First-principles data

The (100) facet of Rb4GaI5 (#79) (22.5 Å slab) was studied in DFT-PBEsol, where its theoretical band-gap energy equals 3.0 eV.
Cu3AuAg6 (#5) was studied in DFT-PBEsol, where its cell volume per atom equals 15 Å³ per atom.
A neutral Se monovacancy (next to 3 Zr) in LiZrMn2Se6 (#164) (cell size N_atoms = 30) was studied in r2SCAN+rVV10, where its average outward relaxation of the first-neighbor shell around the defect equals 0.250 Å and its greatest distance moved by any host atom equals 0.281 Å.
Within HISS, the (010) facet of InAl3P4 (#8) (3.9 Å slab) is found to have a theoretical band-gap energy of 3.2 eV.
Within HISS+SOC, the (001) facet of Ba3Si2As4 (#15) (6.5 Å slab) is found to have an electron affinity of 2.6 eV.
HfTiZr6Pd4 (#107) was studied in PET-OMAD-S (machine-learned potential), where its formation enthalpy equals -0.5 eV per atom.
Within DFT-HSE06, Ga2ScAl3N4P2 (#8) is found to have a theoretical band-gap energy of 0.8 eV.
Within DFT-PBEsol, a neutral Se-on-S antisite (next to 2 Cd and 2 Mg) in MgCdSSe (#8) (vs. pure elements, 36 atoms/cell) is found to have a defect formation enthalpy ΔHf of 0.3 eV.
Within DFT-r2SCAN, a (0001) thin film of Ti4In3 (~12 Å slab cut parallel to the {0001} planes of the hexagonal parent structure) is found to have a vacuum work function of 4.3 eV.
Within DFT-HSE06, the (101) surface of Ta5Nb4Pd (P4/mmm) (12.8 Å film) is found to have a vacuum work function of 3.5 eV.
Within DFT-r2SCAN, a neutral Se-on-Pb antisite (next to 6 Se) in Pb2SSe (#47) (cell size N_atoms = 24) is found to have an average outward relaxation of the first-neighbor shell around the defect of -0.120 Å and a greatest distance moved by any host atom of 0.398 Å.
Within DFT-r2SCAN, vanadium on the Ag site in tetragonal AgInS2 (site fraction 1/8) is found to have an a of 5.913 Å, a lattice parameter c of 11.27 Å, a doped-site bond distance d_avg, averaged over the 4 nearest neighbours of 2.417 Å and a change in average atomic volume of -0.011 %.
Within DFT-r2SCAN, the (100) facet of Ta3Pd (#65) (3.4 Å slab) is found to have an avg. NN distance rNN of 2.638 Å, a geometric slab thickness excluding atomic radii of 2.192 Å and a minimum atomic pair distance r_min of 2.529 Å.
NbMnRuIr (#216) was studied in DFT (LDA), where its theoretical band-gap energy equals 0.0 eV.
The (001) facet of CaAgF4 (#88) (10.1 Å slab) was studied in DFT-r2SCAN, where its surface energy per unit area equals 0.4 J/m^2.
Within DFT-r2SCAN, the (11-20) facet of MgHgBeS3 (#156) (7.7 Å slab) is found to have an IP of 6.0 eV.
Within r2SCAN+rVV10, a neutral Cu monovacancy (next to 3 Al and 9 Cu) in NiCu2Al (#8) (vs. pure elements, 36 atoms/cell) is found to have a defect formation enthalpy ΔHf of 1.3 eV.
The (100) facet of Ca2Ag (#139) (9.2 Å slab) was studied in r2SCAN+SOC (remark: doubtful), where its average DOS within approximately ±0.2 eV of the Fermi level equals 0.830 states/eV per atom.
In on the Al site (next to 3 Ag, 6 Al and 3 Cu) in Ag2CuAl4 (#160) (site fraction 1/16) was studied in r2SCAN+rVV10, where its average DOS within approximately ±0.4 eV of the Fermi level equals 0.319 states/eV per atom.
Within DFT-PBEsol, the (11-20) facet of ZrTi2VN4 (#166) (6.0 Å slab) is found to have a surface energy per unit area of 2.7 J/m^2.
Within r2SCAN+rVV10+SOC, P on the Se site in PtPdTe2Se2 (#14) (site fraction 1/8) (remark: doubtful: it includes the strain energy of another functional's geometry) is found to have an energy of substitution of 0.2 eV.
Within r2SCAN+rVV10, V8Co (#139) is found to have an average DOS within approximately ±0.2 eV of the Fermi level of 1.091 states/eV per atom.
A neutral Cd monovacancy (site 3 of 5) in Cd5STe4 (#8) (vs. pure elements, 30 atoms/cell) was studied in r2SCAN+D4, where its defect formation enthalpy ΔHf equals 2.9 eV.
Within DFT (LDA), MnNi (Pmma) is found to have an average DOS within approximately ±0.4 eV of the Fermi level of 1.489 states/eV per atom and a max. atomic spin moment ms of 0.000 μ_B.
Within DFT-HSE06, Be2SnGeP4 (#82) is found to have a theoretical band-gap energy of 1.6 eV.
The (100) surface of Mn2CoNi (I-4m2) (3.5 Å film) was studied in DFT-HSE06, where its theoretical band-gap energy equals 0.0 eV.
A neutral Zr interstitial in ZrP (#160) (cell size N_atoms = 28) was studied in AM05, where its average DOS within approximately ±0.4 eV of the Fermi level equals 0.375 states/eV per atom.
A neutral Pd monovacancy in Rb2PdSSe (#44) (cell size N_atoms = 35) was studied in DFT-r2SCAN (remark: doubtful: the run may have ended in a false, metastable or unconverged electronic or spin state), where its net spin magnetic moment per cell equals 2 μ_B.
Within DFT-r2SCAN, Pd4Ag5 (#139) is found to have a formation enthalpy of -0.1 eV per atom.
Within DFT-r2SCAN, Sc2MnGe2 (#127) (remark: not the ground state) is found to have a cell volume per atom of 18 Å³ per atom.
Within DD-RSH-CAM, Ga substituting for Ta in M-YTaO4 (C2/c) (1 in 4) is found to have a theoretical highest occupied to lowest unoccupied eigenvalue gap of 3.983 eV, a net spin magnetic moment per cell of 2 μ_B and a max. atomic spin moment ms of 0.825 μ_B.
Within DFT (LDA), the (110) surface of Fe4PdNi5 (Pmmm) (6.1 Å film) is found to have a net spin moment of 1.5 μ_B/atom.